Computed values

PBEsol+DMFT gives orthorhombic HfZr2Pt2NiAl3 (Amm2) a highest long-lived on-site d-electron moment in the paramagnetic (PM) phase of 0.007 μB, a largest unscreened (instantaneous) d-shell local moment of 0.991 μB and a m*/m_band of 1.023.